First-principles data

We ran optB86b-vdW on CsRbH4N2 (Pm) (+3% biaxial strain in the (001) plane) and found that its theoretical band gap is 1.9 eV.
When CaTeO4 (P2/c) (with the lattice vectors of CaWO4) is calculated with HSE06, the theoretical band gap is 4.1 eV.
When In2TeS4 (C2/m) (-2.25% biaxial strain in the (001) plane) is calculated with rVV10, the theoretical band gap is 0.8 eV.
When Sr2MnZnO2Se2 (Cm) is calculated with HSE06, the theoretical band gap is 2.8 eV.
When calcium titanate-type MgAl2O4 (uniaxial strain ε = +0.75% along [100]) is calculated with HSE06, the theoretical band gap is 7.1 eV.
In the lab, MgSiP2 (chalcopyrite, I-42d) shows a band gap of 2.03 eV. When MgSiP2 (Cm) is calculated with HSE06, the theoretical band gap is 1.0 eV.
When ZnZrO3 (Pnma) is calculated with HSE06, the theoretical band gap is 4.8 eV.
When Ag3Co4Si4 (I-43m) is calculated with r2SCAN, the theoretical band gap is 0.0 eV.
We ran HSE06 on In2Al2AsBi3 (R3m) and found that its theoretical band gap is 0.0 eV.
We ran LDA on Al5InAs6 (P-31m) and found that its theoretical band gap is 0.0 eV.
When half-Heusler ScAuSn (F-43m) (at 1.5 GPa) is calculated with PBE0, the theoretical band gap is 1.0 eV.
When Nb3Co (Pm-3n) is calculated with TM, the theoretical band gap is 0.0 eV.